{"formula": "bixbyite yttria", "case": "oxygen-zirconium pair (O_i–Zr_Y), charge 0, spin 1/2, on the Y site with 6 O at a mean 2.28 Å, about C1 symmetry, nucleus: Y with 6 O at 2.25 to 2.30 Å, 4.15 Å from the atom with the most spin", "xc": "DD-PBE0 on HSE06 geometries", "remark": "this charge is never the stable one; the isotropic part lacks core polarization", "isotropic HFCC of ⁸⁹Y [MHz]": -4.08, "A_dip(⁸⁹Y) (A∥ = A_iso + 2A_dip) [MHz]": -1.50}